monoclinic ordered Ga₀.₄Al₀.₆As₀.₄Sb₀.₂P₀.₄ in Cm / LDA (remark: doubtful) / electron effective mass m* 0.36 m_e
rhombohedral BN, atomically thin sheet, 4L / r2SCAN+rVV10 / electron effective mass m* 0.47 m_e
tetragonal ordered Ba₀.₅Sr₀.₅HfO₃ in I4̄2m / PBE / electron effective mass m* 0.64 m_e
β-GaS in P6₃/mmc / vdW-DF2 / electron effective mass m* 0.14 m_e
monoclinic ordered SnS₀.₅Se₁.₅ in Pm, atomically thin sheet, 2L / rev-vdW-DF2 (remark: doubtful) / electron effective mass m* 0.33 m_e
tetragonal ordered Cs₂Na₀.₅Li₀.₅SbCl₆ in I4/mmm / PBE / electron effective mass m* 0.23 m_e
rhombohedral ordered LiTa₀.₅Nb₀.₅O₃ in R3 / LDA (remark: doubtful) / electron effective mass m* 2.82 m_e
orthorhombic ordered CdS₀.₂₅Se₀.₂₅Te₀.₅ in Pmm2 / PBE / electron effective mass m* 0.05 m_e